Computed values

Within HSE06 on r2SCAN geometries, a Ga atom (bonded to 5 O; 2.73 Å from the defect) at interstitial H (charge -1; as a hydroxyl; nearest metals Zn at 2.4 Å, Zn at 2.6 Å, Ga at 2.7 Å, In at 2.7 Å and In at 3.0 Å) in amorphous multicomponent oxide with In, Ga and Zn cations in a mole ratio of 3:2:1 (remark: such values missed their lab check; a learned potential made the glass; metals trap two of the electrons, and in HSE06 such forms are almost never as stable as charge +1; includes a lasting rearrangement of the glass) is found to have a ⁷¹Ga quadrupolar coupling constant C_Q of 9.2 MHz.
Within r2SCAN, a Ga atom (bonded to 4 O; 3.92 Å from the defect) at interstitial H (charge -1; as H on metal; nearest metals Ga at 1.5 Å, Ga at 2.6 Å, Ga at 2.6 Å, Ga at 2.7 Å and Ga at 3.4 Å) in amorphous Ga2O3 (a-Ga2O3) (remark: such values missed their lab check; a learned potential made the glass; usually not the lowest form at this charge) is found to have a ⁷¹Ga quadrupolar coupling constant C_Q of -13.3 MHz and a quadrupolar asymmetry of 0.36.